Simulation summary

Formula & Symmetry & System & Method & Surface energy per unit area [J m-2] \\
\hline
RuRhIrZnGa$_{2}$Ge$_{2}$ & Pnn2 & (103) surface & r2SCAN & 1.44 \\
YAlF$_{6}$ & R-3 & (01-12) surface & r2SCAN & 0.81 \\
Fe2NiBe2Ga & P4/mmm & (103) surface & r2SCAN & 2.01 \\
Mo2Tc & P-3m1 & (20-21) surface & r2SCAN+rVV10 & 3.44 \\